compound & symmetry & case & theory & remark & result \\
\hline
gamma-CsPbI3 & Pnma & -2.4% uniaxial strain along [100], other dimensions held & CHGNet 0.3.0+D3(BJ) (machine-learned potential) & - & wavenumber of the lowest-lying optical phonon at the Brillouin zone centre (negative if imaginary) 14.05 cm⁻¹ \\
ScSi₂TaO₈ & I4̄, tetragonal & - & r2SCAN & - & theoretical density 6.050 g cm⁻³; average distance from each atom to its closest neighbor 1.722 Å; lattice constant a 4.662 Å; c-axis lattice parameter 10.36 Å; ⟨d⟩ from the Sc site to its 8 NNs 2.204 Å \\
SrPbSO₆ & P312, trigonal & in the unit cell of CaPbSO₆ & WC & without LO-TO splitting & top zone-centre optical mode 723 cm⁻¹ \\
AlB4As5 & R3m & - & LDA & - & DOS within ~0.2 eV of EF 0.055 states/eV per atom \\
Cs2AuAs & Cmcm & - & mBJ & - & theoretical minimum vertical band gap 1.578 eV \\
stannite Cu2CdSnS4 & I-42m & - & r2SCAN & - & max. Γ phonon freq. (computed cell) 345.8 cm⁻¹ \\
Ba3SrHf2SeS7 & P1 & - & MACE-MPA-0 (machine-learned potential) & - & volume per atom 31 A^3/atom \\
CaLaPdGa & F-43m & - & HSE06 & - & E_f -0.7 eV atom⁻¹ \\
Mg₂NiCu & Fm3̄m, cubic & - & HSE06 & - & DOS within ~0.2 eV of EF 0.317 states/eV per atom; mean Fermi velocity ⟨vF⟩ 10.61 10⁵ m/s \\
Heusler FeCo₂Ge & Fm3̄m, cubic & +0.8% strain applied along the [111] axis & MS0 & - & volume per atom 12 A^3/atom \\
Ba2MgSe3 & Immm & - & HSE06 & - & volume per atom 31 A^3/atom \\
Hf₂ZrCN₂ & P3m1, trigonal & - & SevenNet-l3i5 (machine-learned potential) & without LO-TO splitting & top zone-centre optical mode 544 cm⁻¹ \\
Ni3N & P-6m2 & - & PBEsol & - & volume per atom 9 A^3/atom \\
HfZr₄Se₁₀ & P3̄m1, trigonal & - & rVV10 & - & E_f -1.3 eV atom⁻¹ \\
CrPd₄ & I4/m, tetragonal & - & PBEsol & not the ground state & wavenumber of the lowest-lying optical phonon at the Brillouin zone centre (negative if imaginary) 126.3 cm⁻¹ \\
TlCl₂Br & Cm, monoclinic & - & LDA & doubtful & harmonic average of the effective mass of holes over crystal directions 1.962 m_0 \\